Relaxed structures from a DFT study of the aqueous cleavage of the Si-O bond of Si(CH3)(OH)2-OSiH3 (a cluster model of a low-k organosilicate) by HF; 6 further explicit waters

They can include metastable forms and fragments. Learned potentials proposed many of the starting structures.

The reactants' complex (1 C, 1 F, 21 H, 9 O and 2 Si atoms, singlet), relaxed in B3LYP-D4 in a continuum of water:
34
pbc="F F F"
C -1.869 1.487 -2.416
Si -0.432 0.513 -1.817
O 0.416 1.418 -0.726
O -0.961 -0.883 -1.118
O 0.573 0.122 -3.056
Si 2.022 -0.504 -3.518
F 0.846 -0.147 3.119
O -2.288 -0.989 1.318
O -1.268 0.944 2.683
O 2.095 0.056 0.843
O -0.912 2.942 1.077
O 0.994 -2.358 -0.042
O -0.227 -2.478 2.456
H -2.426 0.926 -3.182
H -2.554 1.712 -1.584
H -1.536 2.44 -2.857
H 1.091 0.959 -0.152
H -0.257 -1.504 -0.768
H 3.093 -0.053 -2.595
H 2.314 -0.031 -4.89
H 1.96 -1.986 -3.506
H -1.124 1.762 2.09
H -1.93 -0.899 0.404
H -1.709 -1.673 1.727
H -0.322 0.514 2.899
H -1.749 0.237 2.115
H 3.012 0.349 0.956
H 1.694 0.014 1.756
H -0.39 2.486 0.367
H -0.331 3.635 1.427
H 0.58 -2.591 0.82
H 1.573 -1.599 0.194
H -0.199 -3.149 3.154
H 0.223 -1.672 2.821

The products' complex (1 C, 1 F, 21 H, 9 O and 2 Si atoms, singlet), relaxed in B3LYP-D4 in a continuum of water:
34
pbc="F F F"
C -1.38 -0.199 -2.937
Si -0.665 -1.363 -1.711
O 0.968 -1.375 -1.634
O -1.343 -1.1 -0.246
O -2.141 1.353 0.417
Si -3.305 2.158 -0.446
F -1.009 -2.887 -2.151
O 1.069 0.183 2.922
O 2.146 0.813 -0.67
O -0.145 -2.066 1.864
O 3.343 -0.611 1.46
O 0.412 2.053 1.032
O 2.12 -2.922 0.486
H -1.065 0.832 -2.71
H -1.037 -0.447 -3.953
H -2.481 -0.237 -2.921
H 1.421 -0.541 -1.319
H -1.897 0.421 0.161
H -4.391 1.226 -0.839
H -3.833 3.222 0.438
H -2.733 2.777 -1.668
H 0.974 0.495 3.835
H 0.227 -1.278 2.326
H 0.51 3.001 1.208
H 2.532 1.432 -1.308
H 1.513 1.342 -0.12
H 0.646 -2.493 1.455
H -0.906 -1.486 0.585
H 3.106 -0.079 0.671
H 2.654 -0.355 2.111
H 0.808 0.941 2.343
H -0.541 1.913 0.805
H 1.769 -2.543 -0.346
H 2.655 -2.18 0.858

An intermediate (1 C, 1 F, 21 H, 9 O and 2 Si atoms, singlet), relaxed in B3LYP-D4 in a continuum of water:
34
pbc="F F F"
C 2.147 -0.898 -2.796
Si 1.001 -0.294 -1.445
O -0.258 -1.293 -0.902
O 1.064 1.344 -0.992
O 1.94 -0.751 -0.061
Si 3.24 -0.148 0.705
F -0.191 0.253 -2.769
O -0.229 1.953 1.329
O -3.284 -0.776 1.526
O 0.164 0.009 3.197
O -2.521 1.258 -2.038
O -0.848 -1.955 1.597
O -2.571 1.489 0.528
H 2.385 -0.078 -3.493
H 1.654 -1.686 -3.388
H 3.091 -1.303 -2.403
H -1.043 -1.278 -1.467
H 0.329 1.734 0.54
H 3.846 -1.22 1.539
H 2.897 0.985 1.605
H 4.277 0.335 -0.25
H -1.596 1.686 0.871
H -2.539 1.398 -0.491
H -0.014 1.268 2.013
H 0.621 1.93 -1.623
H -2.441 -1.291 1.629
H 1.084 -0.16 3.45
H -0.117 -0.785 2.679
H -2.639 2.115 -2.476
H -1.647 0.913 -2.355
H -0.567 -1.764 0.658
H -0.724 -2.906 1.733
H -3.641 -0.676 2.422
H -2.868 0.594 0.926

An intermediate (1 C, 1 F, 21 H, 9 O and 2 Si atoms, singlet), relaxed in B3LYP-D4 in a continuum of water:
34
pbc="F F F"
C -1.364 -2.227 1.827
Si -1.645 -0.63 0.921
O -2.833 -0.51 -0.242
O -0.39 0.47 0.88
O -0.653 -1.502 -0.681
Si -1.208 -1.604 -2.258
F -2.527 0.193 2.109
O 2.034 -0.444 1.892
O 1.825 -2.088 -0.314
O 1.271 3.779 0.236
O -0.41 2.809 2.175
O 2.676 -0.321 -2.232
O 0.83 1.509 -1.309
H -1.699 -2.164 2.872
H -0.297 -2.499 1.817
H -1.913 -3.043 1.332
H -3.636 -0.048 0.038
H -0.509 1.299 1.422
H -0.098 -2.218 -3.028
H -1.5 -0.266 -2.815
H -2.397 -2.478 -2.335
H 0.325 -1.764 -0.514
H 2.704 0.246 1.771
H 1.194 -0.043 1.572
H 2.031 -1.587 0.511
H 2.225 -1.538 -1.034
H 0.981 4.575 -0.236
H 1.153 3.04 -0.408
H -1.257 3.28 2.16
H 0.16 3.273 1.511
H 2.413 -0.603 -3.121
H 2.011 0.364 -1.973
H 0.349 1.055 -0.569
H 0.153 1.685 -1.981
